Simulation summary

gray antimony (Sb)
functional: PBEsol
intraband plasma frequency ω_p (isotropic average): 2.488 eV
ħω_p,ab: 2.722 eV
c-axis unscreened plasma energy: 1.939 eV
direction-averaged ρλ: 72.82 10⁻¹⁶ Ω m²
ρλ perpendicular to the c-axis: 63.12 10⁻¹⁶ Ω m²
product of resistivity and electron mean free path along the c direction: 105.1 10⁻¹⁶ Ω m²